First-principles data

HISS gives Hf on Al's site next to a vacancy of N in wurtzite AlN (space group P63mc) (net spin 0 μB at charge +2 and 1 μB at charge +1) (remark: the pair isn't bound at some charges; this method missed its lab check) a transition level ε(+/2+) measured from the VBM of 3.32 eV and a transition level ε(+/2+) measured down from the CBM of 3.30 eV. DFT-r2SCAN predicts that a Mg–N defect pair (Mg(Hf)–N(O)) in ordered Hf0.5Zr0.5O2 (space group Pc) (polar orthorhombic phase, Hf and Zr in alternate (001) planes, charge +3, at a 3-fold site of O, C1 symmetry, local vibrational mode: the 3rd highest of 3) (remark: its lab check passed, but had no case like this) has a change in harmonic vibrational frequency on ¹⁵N labelling of the ¹⁴N atom of the defect of -5.0 cm^-1. r²SCAN+rVV10 gives m-ZrO2 (P21/c) (film constrained in plane to the (101) net of the polar phase, biaxially strained by -3%, in its own energetically favored orientation) (remark: not checked against measurements; the monoclinic phase is strongly distorted) an energy referenced to the polar Pca21 film of -2.9 meV per formula unit. DFT-r2SCAN predicts that vacancy-compensated Gd-doped Pca2₁ ZrO2, Gd on 12.5% of cation sites and vacancies on 3.12% of O sites (biaxially strained (+2%) (001) film, one Zr28Gd4O62 special quasi-random supercell, monodomain state, direction 1 the long axis and direction 3 the polar axis, with P measured from fluorite) (remark: not checked against measurements; a more distorted form of the stress-free polar phase is lower) has a piezoelectric stress coefficient e33 of -1.76 C/m2, a piezoelectric stress coefficient e31 of -2.49 C/m2, a piezoelectric stress coefficient e32 of -1.71 C/m2, a piezoelectric stress coefficient e15 of -0.36 C/m2 and a piezoelectric stress coefficient e24 of 0.57 C/m2.